crystal, space group, case, functional, result
MoW6, #69, -2% equibiaxial strain in (010), r2SCAN meta-GGA, cell volume per atom 15 Å3/atom
NbV2CN2, #71, -, PET-MAD-S 1.6 (machine-learned potential), cell volume per atom 10 Å3/atom
MnFe2Ni9, P4/mmm, +0.75% biaxial strain in the (001) plane, DFT (PBEsol), density of electronic states g(E) within roughly 0.4 eV on either side of the Fermi level 0.847 states/eV per atom; spin polarisation near the Fermi level -34.64 %; maximum atom-resolved spin moment 3.238 μ_B; ΔE vs. the undeformed cell 0.994 meV/atom; direction-averaged in-plane stress σip (positive for tension) 1.971 GPa
Pb2SbVO6, #38, +2% [010] uniaxial strain, DFT (PBEsol), cell volume per atom 13 Å3/atom